DFT results

Compound; Space group; Method; Result
C14H14Cu2I2N4; C2/c, #15; r2SCAN+rVV10; C46 -2.1 GPa
PdPtCuGa; Pmmm; DFT (r2SCAN); cell volume per atom 14 Å^3/atom